First-principles data

| formula | symmetry | theory | energy above hull [meV/atom] | density [g/cm³] |
|---|---|---|---|---|
| LiSrCeCl6 | P-31c | r²SCAN+U | 51 | 2.89 |